| Formula | Space group | Case | Method | Result |
|---|---|---|---|---|
| LAO | I4/mcm | electron transport | HSE06 with spin–orbit coupling | thermoelectric power (TEP) at 600 K with doping of 1e+18 per cubic centimetre -489 uV/K; thermoelectric power (TEP) at 600 K with doping of 1e+19 per cubic centimetre -294 uV/K; thermoelectric power (TEP) at 600 K with doping of 1e+20 per cubic centimetre -122 uV/K |
| V4Ca6BaO17 | R-3m | - | r²SCAN | hole Fröhlich coupling constant 19.8; averaged LO-phonon energy ELO 42 meV |